Simulation summary

1. amorphous 2:1:1 indium-gallium-zinc oxide, Ga atom (bonded to 4 O; 3.73 Å from the defect) at interstitial H (charge +1; as a hydroxyl; nearest metals Zn at 2.6 Å, In at 2.6 Å, In at 2.6 Å, Zn at 3.0 Å and Ga at 3.0 Å): r2SCAN (remark: such values missed their lab check; a learned potential made the glass) NQCC C_Q for Ga-71 -17.6 MHz, quadrupolar asymmetry 0.58